Simulation summary

We ran r2SCAN+rVV10 shifted to the HSE06 gap on CrZnCsTe3 (space group P21/m) and found that its n (E ∥ b, λ = 589 nm) is 2.66, its refractive index (589 nm, 14° from c) is 2.98 and its RI at 589 nm (vibration direction 38° from a) is 3.34. When BaTa2O6 (space group C2/m) is calculated with r2SCAN shifted to the HSE06 gap, the n (E ∥ b, λ = 589 nm) is 1.88, the refractive index (589 nm, 21° from c) is 1.92 and the RI at 589 nm (vibration direction 43° from a) is 2.02. We ran r2SCAN+rVV10 shifted to the HSE06 gap on IO2 (space group P21/c) and found that its RI at 589 nm (vibration direction 14° from a) is 2.25, its n (E ∥ b, λ = 589 nm) is 2.37 and its refractive index (589 nm, 12° from c) is 2.62. When SnAgAsSe3 (space group P21/m) is calculated with r2SCAN+rVV10 shifted to the HSE06 gap, the n(589 nm) nearly ⊥ bc is 4.63, the refractive index (589 nm, 6° from c) is 4.73 and the n (E ∥ b, λ = 589 nm) is 6.28. When ordered Hg0.5Cd0.5S (space group Pnma) is calculated with r2SCAN+rVV10 shifted to the HSE06 gap, the n (E ∥ a, λ = 589 nm) is 2.74, the n (E ∥ b, λ = 589 nm) is 2.94 and the real part of the refractive index for E ∥ c at 589 nm is 3.16. When Sn2Ti2ZnO7 (space group C2/c) is calculated with r2SCAN+rVV10 shifted to the HSE06 gap, the refractive index (589 nm, 53° from c) is 2.09, the RI at 589 nm (vibration direction 31° from a) is 2.18 and the n (E ∥ b, λ = 589 nm) is 2.22. We ran r2SCAN+rVV10 shifted to the HSE06 gap on tetragonal Pb2CsBr5 and found that its ordinary index no at 589 nm (E ⊥ c) is 2.29 and its real part of the refractive index for E ∥ c at 589 nm is 2.19. When CoNiNa2F8 (space group Cmmm) is calculated with r2SCAN+U shifted to the HSE06 gap, the n (E ∥ a, λ = 589 nm) is 1.67, the n (E ∥ b, λ = 589 nm) is 1.48 and the real part of the refractive index for E ∥ c at 589 nm is 1.59. When Ca2MgN2 (space group P21/c) is calculated with r2SCAN shifted to the HSE06 gap, the refractive index (589 nm, 27° from c) is 2.36, the n (E ∥ b, λ = 589 nm) is 2.39 and the RI at 589 nm (vibration direction 20° from a) is 2.56. When NpCoRbN3 (space group P-1) is calculated with r2SCAN shifted to the HSE06 gap, the refractive index (589 nm, 57° from c) is 2.63, the refractive index at 589 nm for light polarized at 35° to b is 2.20 and the RI at 589 nm (vibration direction 32° from a) is 3.61. When K2RbCsSb2O5 (space group Cm) is calculated with r2SCAN shifted to the HSE06 gap, the RI at 589 nm (vibration direction 16° from a) is 1.77, the n (E ∥ b, λ = 589 nm) is 1.85 and the refractive index (589 nm, 25° from c) is 1.86. We ran r2SCAN shifted to the HSE06 gap on Pt3V2S8 (space group Pbam) and found that its n (E ∥ a, λ = 589 nm) is 3.89, its n (E ∥ b, λ = 589 nm) is 3.64 and its real part of the refractive index for E ∥ c at 589 nm is 4.04. When Dy2SiAt2 (space group R-3m) is calculated with r2SCAN+rVV10 shifted to the HSE06 gap, the ordinary index no at 589 nm (E ⊥ c) is 1.92 and the real part of the refractive index for E ∥ c at 589 nm is 3.47. When IrZnLa2O6 (space group R-3) is calculated with r2SCAN shifted to the HSE06 gap, the ordinary index no at 589 nm (E ⊥ c) is 1.27 and the real part of the refractive index for E ∥ c at 589 nm is 0.74. We ran r2SCAN+rVV10 shifted to the HSE06 gap on In2Mg3Cl8 (space group C2/m) and found that its real part of the refractive index for E ∥ c at 589 nm is 1.85, its n (E ∥ b, λ = 589 nm) is 1.86 and its refractive index at 589 nm normal to the bc plane is 1.89. We ran r2SCAN+rVV10 shifted to the HSE06 gap on TlAtCl4 (space group Fddd) and found that its n (E ∥ a, λ = 589 nm) is 2.34, its n (E ∥ b, λ = 589 nm) is 1.81 and its real part of the refractive index for E ∥ c at 589 nm is 2.37. When CuTlBr5 (space group C2/c) is calculated with r2SCAN+rVV10 shifted to the HSE06 gap, the real part of the refractive index for E ∥ c at 589 nm is 1.53, the refractive index at 589 nm normal to the bc plane is 2.60 and the n (E ∥ b, λ = 589 nm) is 2.74. We ran r2SCAN+rVV10 shifted to the HSE06 gap on C2H8N2 (space group P21/c) and found that its n (E ∥ b, λ = 589 nm) is 1.61, its refractive index at 589 nm for light polarized nearly perpendicular to the ab plane is 1.62 and its RI at 589 nm (vibration direction 6° from a) is 1.63. We ran r2SCAN shifted to the HSE06 gap with spin–orbit coupling on BiBa2I (space group R-3m) and found that its ordinary index no at 589 nm (E ⊥ c) is 2.68 and its real part of the refractive index for E ∥ c at 589 nm is 2.93. We ran r2SCAN shifted to the HSE06 gap on SnMnLiS4 (space group Imma) and found that its n (E ∥ a, λ = 589 nm) is 2.67, its n (E ∥ b, λ = 589 nm) is 2.57 and its real part of the refractive index for E ∥ c at 589 nm is 2.24. We ran r2SCAN+U+rVV10 shifted to the HSE06 gap on Fe3O16P2 (space group P-1) and found that its refractive index (589 nm, 21° from c) is 1.67, its RI at 589 nm (vibration direction 15° from a) is 1.69 and its refractive index at 589 nm for light polarized at 42° to b is 1.89. We ran r2SCAN+rVV10 shifted to the HSE06 gap on Gd2Cs3Cl9 (space group P-3m1) and found that its ordinary index no at 589 nm (E ⊥ c) is 1.71 and its real part of the refractive index for E ∥ c at 589 nm is 1.70. When C8H12CaN2O8 (space group P21/c) is calculated with r2SCAN+rVV10 shifted to the HSE06 gap, the RI at 589 nm (vibration direction 25° from a) is 1.60, the n (E ∥ b, λ = 589 nm) is 1.66 and the refractive index (589 nm, 51° from c) is 1.71. We ran r2SCAN+rVV10 shifted to the HSE06 gap on PaTm3Cs3S8 (space group R-3m) and found that its ordinary index no at 589 nm (E ⊥ c) is 2.27 and its real part of the refractive index for E ∥ c at 589 nm is 2.08. When V2O3F (space group Amm2) is calculated with r2SCAN+U shifted to the HSE06 gap, the n (E ∥ a, λ = 589 nm) is 2.94, the n (E ∥ b, λ = 589 nm) is 3.23 and the real part of the refractive index for E ∥ c at 589 nm is 2.89. We ran r2SCAN+U shifted to the HSE06 gap on PaPtFeO6 (space group P-31c) and found that its ordinary index no at 589 nm (E ⊥ c) is 2.72 and its real part of the refractive index for E ∥ c at 589 nm is 2.56. We ran r2SCAN+U shifted to the HSE06 gap on SnUCl6 (space group P-31c) and found that its ordinary index no at 589 nm (E ⊥ c) is 2.00 and its real part of the refractive index for E ∥ c at 589 nm is 2.02. We ran r2SCAN shifted to the HSE06 gap with spin–orbit coupling on Al2PbSi2O8 feldspar and found that its n(589 nm) nearly ⊥ bc is 1.71, its n (E ∥ b, λ = 589 nm) is 1.72 and its refractive index (589 nm, 9° from c) is 1.73. We ran r2SCAN shifted to the HSE06 gap on Ca3Cu3As4O16 (space group P21/c) and found that its RI at 589 nm (vibration direction 11° from a) is 1.74, its n (E ∥ b, λ = 589 nm) is 1.80 and its refractive index (589 nm, 16° from c) is 1.82. We ran r2SCAN shifted to the HSE06 gap on RhNa2F6 (space group P42/mnm) and found that its ordinary index no at 589 nm (E ⊥ c) is 1.59 and its real part of the refractive index for E ∥ c at 589 nm is 1.61. We ran r2SCAN shifted to the HSE06 gap on Li2ScIO6 (space group R3) and found that its ordinary index no at 589 nm (E ⊥ c) is 1.92 and its real part of the refractive index for E ∥ c at 589 nm is 1.93. When C16H22Ce2O14P4 (space group P-1) is calculated with r2SCAN+rVV10 shifted to the HSE06 gap, the refractive index at 589 nm for light polarized at 48° to b is 1.57, the RI at 589 nm (vibration direction 26° from a) is 1.69 and the refractive index (589 nm, 39° from c) is 1.73.